Crystal & Case & Theory & Remark & Result \\
\hline
chlorine incorporated in place of oxygen in an amorphous oxide of In, Ga and Zn in the atomic ratio 2:2:1 & - & HSE06 (relaxed in HSE06) & a learned potential made the glass; not checked against measurements; some of its traps are shallow in r2SCAN, and may ionise in a larger cell & standard deviation over sites of the transition level (+1/-1) 0.25 eV \\
gaseous CH2SiH3 & name: silylmethyl radical & binary-encounter-Bethe (BEB) theory on Hartree-Fock orbitals with an ωB97M-V threshold & not checked against measurements & total electron-impact ionization cross section at 70 eV 6.98 Å²; total electron-impact ionization cross section at 100 eV 6.60 Å²; total electron-impact ionization cross section at 200 eV 5.00 Å²; total electron-impact ionization cross section at 500 eV 2.82 Å²; total electron-impact ionization cross section at 1000 eV 1.68 Å² \\